trigonal Ti3MoCu2 (space group #164) by r2SCAN -> volume 14.8 A^3/atom